r2SCAN+rVV10 gives the reaction O-H* + Ru(EtCp)2 → O-Ru(EtCp)* + EtCpH (Ru(EtCp)2 = bis(ethylcyclopentadienyl)ruthenium) at a full inhibitor layer of butylphosphonic acid (bound by BuPO3H2 + OH* → PC4H10O3* + H2O; 0.7 per nm²) on methylated a-SiO2 slab modeling SiOCH, bearing 2.8 Si-CH3 groups and 1.4 OH groups per nm² (1.45 nm² of surface per supercell) (remark: one patch of a glass that a learned potential made; the slab may have a lower form) a reacting H-C distance at the transition state of 1.36 Å, a reacting Ru-O distance at the transition state of 2.14 Å, a reacting O-H distance at the transition state of 1.25 Å, a reacting Ru-C distance at the transition state (shortest of 5) of 2.17 Å and a reacting Ru-C distance at the transition state (longest of 5) of 2.97 Å.